According to GGA-PBEsol, LaSeF (P63/mmc) (-1% biaxial strain in the (0001) plane) has a lowest zone-center optical phonon frequency (negative if imaginary) of 81.99 cm⁻¹, a one-third of the trace of the high-frequency dielectric tensor of 6.597 and an orientationally averaged refractive index in the long-wavelength limit of 2.568.
According to mBEEF, Ca2ZnSi (Fm-3m) has a volume of 24.2 Å^3/atom.